Computed values

Within PBE+D3(BJ), a Zn-for-In substitution (Zn(In)) (next to 1 In and 3 Te) in In2TeSe (R3m) (with 25% zinc and -4.5% equibiaxial strain parallel to (0001) in the ordered crystal's frame) is found to have a lattice constant a of 3.995 Å, a lattice constant c of 24.98 Å, a mean distance from the doped site to its 4 nearest neighbours of 2.589 Å and a change in volume per atom of -4.778 %.
Within r2SCAN+D3(BJ), Na2Li2TaNb3O12 (R3) is found to have a volume of 11 Å³/atom.
Within DFT-PBE, FePtSb (P-62m) is found to have a density of states within about 0.4 eV of the Fermi level of 1.089 states/eV per atom, a spin polarisation near the Fermi level of -59.15 % and a largest spin moment on one atom of 2.646 μB.
Within DFT-PBE, an orthorhombic cobalt ditelluride(001) slab (Pnnm) (7.8 Å thick) is found to have a surface energy of 0.5 J/m2.
LaScTa2O8 (Cm) was studied in DFT-PBEsol (remark: doubtful), where its mean electron mass equals 1.53 m_e.
Within DFT-r2SCAN, SrCu4As2 (R-3m) is found to have a density of states within about 0.2 eV of the Fermi level of 0.187 states/eV per atom.
Within DFT (LDA), Pb substituting for Al (site 2 of 4) in InAl2N3 (P3m1) (25% Pb) (remark: doubtful) is found to have a net spin moment of the cell of 0.001 μB and a largest spin moment on one atom of 0.000 μB.
An isolated sheet of GeBrI (P3m1) (N = 2 layers) was studied in DFT (LDA), where its cleavage energy equals 0.2 J/m2.
a LaSO(110) slab (Cmce) (10.7 Å thick) was studied in HSE06@PBE, where its electron affinity equals 1.3 eV.
A W-for-Mo substitution (W(Mo)) in wolframite-type manganese(II) molybdate (1 of 4 replaced) was studied in DFT-PBEsol, where its net spin moment of the cell equals 0.000 μB and its largest spin moment on one atom equals 3.683 μB.
An isolated sheet of MgSiTe3 (R3m) (N = 3 layers) was studied in rVV10, where its cleavage energy equals 0.4 J/m2.
A (100)-oriented slab of VO2 (vanadium(IV) oxide) (around 11 angstroms thick, outermost oxygen swapped out for selenium) was studied in DFT-r2SCAN (remark: doubtful: the cells may be in different spin or electronic states, so their differences needn't come from the stated change), where its net moment equals 0.3 μB/atom.
A (110)-oriented slab of TaC (tantalum(IV) carbide) (around 10 angstroms thick, outermost tantalum swapped out for niobium) was studied in WC, where its work function equals 3.9 eV.
ZnSiO3 (zinc metasilicate) (C2/m) was studied in DFT-PBEsol, where its calculated widest gap near the Fermi level equals 3.091 eV and its calculated gap between filled and empty levels equals 3.091 eV.
An Ag-for-Ni substitution (Ag(Ni)) in monoclinic NiTi (25% Ag-doped, under -1.5% (010) epitaxial strain) was studied in DFT-PBEsol, where its density of states within about 0.4 eV of the Fermi level equals 1.132 states/eV per atom.
Within DFT (LDA), an isolated sheet of InGaSeTe (Cm) (1-layer slab) (remark: doubtful) is found to have an ionization energy of 5.5 eV.
An isolated sheet of Pb3CSe (P3m1) (N = 2 layers) was studied in rVV10, where its calculated band gap equals 0.0 eV.
Within PET-OMAD-S (machine-learned potential), a neutral Sn monovacancy (V(Sn)) in Li4Mg2PbSn (R-3m) (32-atom simulation cell, with respect to the elemental phases) is found to have a defect formation energy of 1.9 eV.
Within PET-MAD-S 1.6 (machine-learned potential), W2MoSiGe5 (C2) is found to have a bulk modulus of 173 GPa.
Neutral antisite Cu on the Hg sublattice (Cu(Hg)) in Zr4CuHg (P4/mmm) (cell size N_atoms = 24) was studied in DFT-PBEsol, where its density of states within about 0.4 eV of the Fermi level equals 0.845 states/eV per atom.
Neutral O at an interstitial site (O(i)) in CuAu-ordered GaAlN2 (cell size N_atoms = 32) was studied in DFT-PBEsol, where its largest shift of a host atom equals 0.590 Å.
a WSiC2(11-20) slab (P63mc) (6.2 Å thick) was studied in DFT-PBEsol, where its calculated smallest direct gap equals 0.198 eV.
Within DFT-PBE, a Mo-for-Hf substitution (Mo(Hf)) in Al4Hf2C5 (C2/m) (1 of 6 replaced) is found to have a lattice constant a of 5.740 Å, a lattice constant b of 3.314 Å, a lattice constant c of 13.76 Å, a mean distance from the doped site to its 6 nearest neighbours of 2.311 Å and a change in volume per atom of -1.226 %.
HfZrN2 (P-6m2) was studied in DFT-PBE, where its lattice constant a equals 3.171 Å, its lattice constant c equals 5.470 Å, its density equals 10.38 g/cm³, its mean distance to the nearest neighbour equals 2.279 Å and its shortest distance between two atoms equals 2.272 Å.
a Co2Cu(11-20) slab (P-3m1) (4.9 Å thick) was studied in DFT-PBEsol, where its net moment equals 1.1 μB/atom.
Within DFT-r2SCAN, a neutral Ca-on-Zn antisite in CaZnBiF (P4/nmm) (32-atom cell, from the pure elements) is found to have a defect formation energy of -0.8 eV.
Zr6CN3 (R3) was studied in DFT-r2SCAN, where its density of states within about 0.4 eV of the Fermi level equals 0.523 states/eV per atom.
Within DFT-PBE, the (100) surface of TiSiO4 (Cmmm) (9.4 Å film) (remark: doubtful: it includes the strain energy of another functional's geometry) is found to have a surface energy of 0.7 J/m2.
Within WC, a NiTeSe(11-20) slab (P3m1) (7.5 Å thick) is found to have a density of states within about 0.2 eV of the Fermi level of 0.594 states/eV per atom.
an alpha-PbO2-type tin(IV) oxide(001) slab (10.6 Å thick) was studied in DFT (LDA), where its ionization energy equals 7.5 eV. In experiments on SnO2 (P42/mnm), the ionisation energy is 8.6 eV.
Within DFT-PBEsol, P substituting for C (site 5 of 5) in SiC (P3m1) (1 in 20) (remark: doubtful) is found to have a net spin moment of the cell of 0.218 μB and a largest spin moment on one atom of 0.003 μB.
Within revPBE+D3(BJ), a C-for-As substitution (C(As)) (site 4 of 6) in InGa2Al3As6 (P1) (1 of 12 replaced) is found to have a calculated widest gap near the Fermi level of 0.512 eV and a calculated gap between filled and empty levels of 0.000 eV.